First-principles data

Compound	Symmetry	Functional	ΔHf [eV atom⁻¹]
Rb2CaMnBr6	R-3, no. 148	r2SCAN+U+rVV10	-1.88
NiAg3Au12	P4/mmm, no. 123	r2SCAN meta-GGA	-0.02
MnN	P-1	r2SCAN meta-GGA	-0.52
MgZr2Nb	C2/m, no. 12	r2SCAN meta-GGA	0.07